According to r2SCAN+rVV10, an individual Au atom on the (110) surface of Ag has a nearest-neighbor Ag distance at the saddle point of the minimum-barrier hop of 2.64 Å, an adatom height at the transition state of the easiest hop, relative to the clean surface's outermost atom of 1.13 Å, a Bader charge at the transition state of the lowest-barrier hop of -0.36 e and an absolute value of the Hirshfeld-projected spin moment on the adatom, easiest-hop TS of 0.00 μB.